Computed values

Sc2Te3 (R-3), (11-20) surface, 10.6 Å film by vdW-DF-cx (remark: doubtful: it includes the strain energy of another functional's geometry) → surface formation energy 0.72 J/m²
Sc6FeZn5 (Immm), (001) surface, 20.6 Å film by MACE-MPA-0 (machine-learned potential) → surface formation energy 1.20 J/m²
intermetallic LaYAg₂ (No. 225), (110) surface plane, 13.0 Å film by DFT-PBEsol → surface formation energy 0.95 J/m²
SrMgGe (Pnma), (001) surface, 12.7 Å film by PET-MAD-S 1.6 (machine-learned potential) → surface formation energy 0.79 J/m²
CuSr₂O₂Br (No. 166), (11-20) surface plane, 6.0 Å film by DFT-PBEsol → surface formation energy 0.69 J/m²
intermetallic HfTiTaPd (No. 99), (110) surface plane, 6.8 Å film by mBEEF (remark: doubtful: it includes the strain energy of another functional's geometry) → surface formation energy 2.06 J/m²
aluminum (No. 166), (10-11) surface plane, 12.2 Å film by DFT (LDA) → surface formation energy 0.94 J/m² [expt.: Al (Fm-3m): mean surface energy 1.08 J/m² (polycrystal)]
intermetallic NbRu₅ (No. 65), (100) surface plane, 3.8 Å film by vdW-DF3-opt1 (remark: doubtful: it includes the strain energy of another functional's geometry) → surface formation energy 3.13 J/m²